DFT results

## C (carbon) (Fd-3m), substitutional N dopant next to a substitutional Be dopant, charge +1, spin 1, about C3v symmetry, nucleus: C with 4 C at 1.53 to 1.55 Å, 2.42 Å from the atom with the most spin, mean of 3 alike
HSE06 results
isotropic ¹³C hyperfine coupling constant: 5.90 MHz
¹³C anisotropic hyperfine parameter b (A∥ = a + 2b): 2.22 MHz
spin-up minus spin-down electron count in the atom's Voronoi cell: 0.030 electrons
net s-electron spin within the atom's projector augmented-wave sphere: 0.002 electrons
p contribution to the site's PAW-sphere spin magnetisation: 0.023 electrons

## 4H-carborundum, Ti substituting for Si next to O substituting for C, 4H polytype, charge -1, spin 1/2, on the hexagonal site of C and the quasi-cubic site of Si, about Cs symmetry, nucleus: C with 3 Si at 1.84 to 1.86 Å and 1 Ti at 2.30 Å, 2.3 Å from the atom with the most spin
DD-PBE0 on HSE06 geometries results
isotropic ¹³C hyperfine coupling constant: -11.1 MHz
¹³C anisotropic hyperfine parameter b (A∥ = a + 2b): -0.55 MHz
spin-up minus spin-down electron count in the atom's Voronoi cell: 0.008 electrons